Computed values

Compound & Space group & Functional & Electron band mass [m0] \\
\hline
Cs2RbH3 & I4/mmm & r2SCAN+rVV10 & 0.54 \\
C12H19N3O3 & P21 & r2SCAN+rVV10 & 6.40 \\
C30H36N2O2 & P-1 & r2SCAN+rVV10 & 3.80 \\
BaCl6U & R-3 & r2SCAN+U & 37.00 \\
F6GaSc & Fm-3m & r2SCAN & 32.00 \\
Ca2CoN2Ni & Pmmm & r2SCAN & 0.32 \\
Mg2ZnO3 & P-3m1 & r2SCAN & 0.35 \\
H5K2Mn & P4/mmm & r2SCAN & 1.30 \\
Cu2O7Sr4 & P21/c & r2SCAN & 3.00 \\
cryolite-type Cl6Na3Y & - & r2SCAN+rVV10 & 8.50 \\
F2HgITl & P21/m & r2SCAN+rVV10 & 0.57 \\
CrMg30O32Sn & P4/mmm & r2SCAN+U & 0.82 \\